Computed values

m-hafnium dioxide, indium on the hafnium site paired with calcium on the hafnium site / HSE06 / pairing energy for Fermi energy at mid-gap (> 0 is attractive): -0.33 eV / pairing energy for Fermi energy at the conduction band edge (> 0 is attractive): -0.33 eV